Computed values

Q: What does DFT (LDA) give for AlMg2Ti [P4/mmm]?
A: The formation enthalpy is -0.05 eV/atom.

Task: estimate the DFT-PBEsol result for RhTiZn [C2/c].
Answer: formation enthalpy -0.56 eV/atom

Task: estimate the DFT (r2SCAN) result for Br4CsHfI2Rb [Cm].
Answer: formation enthalpy -1.87 eV/atom

Q: What does r2SCAN+D3(BJ) give for Cu2MgSiO4 [C2/m]?
A: The formation enthalpy is -2.01 eV/atom.

Task: estimate the WC result for GaLuNb2O8 [Cm] (remark: doubtful: it includes the strain energy of another functional's geometry).
Answer: formation enthalpy -2.85 eV/atom

Task: estimate the r2SCAN+rVV10 result for I2Sr2Te [P-3m1].
Answer: formation enthalpy -2.13 eV/atom

Task: estimate the AM05 result for Pb4S2Se3Sn2Te [C2].
Answer: formation enthalpy -0.45 eV/atom

Task: estimate the MACE-MPA-0+D3(BJ) (machine-learned potential) result for Cl3Rb [R-3m].
Answer: formation enthalpy -1.22 eV/atom

Q: What does PET-OMAD-S (machine-learned potential) give for CdPb3Se4 [C2/m]?
A: The formation enthalpy is -0.51 eV/atom.

Task: estimate the DFT-PBEsol result for In2STe2 [I41md].
Answer: formation enthalpy -0.29 eV/atom

Q: What does hybrid DFT (HSE06) give for HfTaSi2CGe3 [Cm]?
A: The formation enthalpy is 0.13 eV/atom.

Task: estimate the MACE-MPA-0 (machine-learned potential) result for Hg2SSe3Zn2 [P3m1].
Answer: formation enthalpy -0.44 eV/atom

Task: estimate the DFT (r2SCAN) result for Al3As3Ga4N4 [R3m].
Answer: formation enthalpy -0.36 eV/atom

Q: What does PET-OMAD-S (machine-learned potential) give for In2Al2N3As [Pmm2]?
A: The formation enthalpy is -0.45 eV/atom.

Q: What does DFT-PBEsol give for AuGaMgSr [R3m]?
A: The formation enthalpy is -0.44 eV/atom.

Q: What does hybrid DFT (HSE06) give for Ca6Ge2O [Fm-3m]?
A: The formation enthalpy is -1.03 eV/atom.

Task: estimate the DFT (r2SCAN) result for Ca2SnS4 [Pbam].
Answer: formation enthalpy -1.62 eV/atom

Q: What does vdW-DF2 give for Br6InRbSn [P312] (remark: doubtful: it includes the strain energy of another functional's geometry)?
A: The formation enthalpy is -1.32 eV/atom.

Task: estimate the PET-OMat-S (machine-learned potential) result for MgSnN2 [I-42d].
Answer: formation enthalpy -0.39 eV/atom

Q: What does r2SCAN+rVV10 give for NbNiSn [F-43m]?
A: The formation enthalpy is -0.21 eV/atom.

Task: estimate the vdW-DF-cx result for BaFLaS2 [P4/nmm].
Answer: formation enthalpy -2.96 eV/atom

Task: estimate the DFT-PBEsol result for Au3W2Zn [P4/mmm].
Answer: formation enthalpy 0.21 eV/atom

Task: estimate the DFT (r2SCAN) result for CuGaLaSr [F-43m].
Answer: formation enthalpy -0.26 eV/atom

Task: estimate the rVV10 result for CaPb2BrCl5 [Cm].
Answer: formation enthalpy -1.75 eV/atom

Q: What does RPA@r2SCAN give for Hf2OSi [P63/mmc]?
A: The formation enthalpy is -1.36 eV/atom.

Q: What does optPBE-vdW give for Zr2VRh [P4/mmm]?
A: The formation enthalpy is -0.37 eV/atom.

Task: estimate the RPA@r2SCAN result for Co2ReTi3 [P4/mmm].
Answer: formation enthalpy -0.37 eV/atom

Q: What does DFT (r2SCAN) give for ordered Ba0.5Ca0.5Te [R-3m]?
A: The formation enthalpy is -2.00 eV/atom.

Task: estimate the MS1 result for C6Si5Ti [R3].
Answer: formation enthalpy -0.17 eV/atom

Q: What does optPBE-vdW give for ordered Zr0.5Ti0.5Te3 [Pm]?
A: The formation enthalpy is -0.60 eV/atom.

Task: estimate the SevenNet-0 (machine-learned potential) result for Cu5F8In [I-4].
Answer: formation enthalpy -1.37 eV/atom

Task: estimate the DFT (r2SCAN) result for Pb3Sn2Se4Te [R3m].
Answer: formation enthalpy -0.53 eV/atom